Task: estimate the PBEsol ΔSCF on r2SCAN+rVV10 geometries result for a surface Ge atom (bonded to 3 Ge, and to N of the adsorbate; 0.7 Å below the adsorbate-free surface's top heavy atom) beside intact adsorbed N2H4 on clean Ge(100)-p(2×2) with buckled dimers (adsorbate coverage of 0.78 per nm²) (remark: a 3p hole stands in for the 3d one).
Answer: BE(Ge 3d5/2) relative to E_vac of the surface prior to adsorption (single-line experimental calibration) 34.15 eV and binding energy offset of the germanium 3d5/2 photoemission peak from the substrate's own peak 0.33 eV

Task: estimate the r2SCAN+rVV10 result for the ligand transfer F* + SiCl2(CH3)2 → Cl* + SiFCl(CH3)2, which hands Cl to the added Ga atom (originally bonded to 6 F) on GaF3(01-12) with a single GaF3 unit added (2.01 nm² surface cell) (remark: not checked against measurements).
Answer: relative energy of the most stable bound configuration found, referenced to the separated reactants -2.14 eV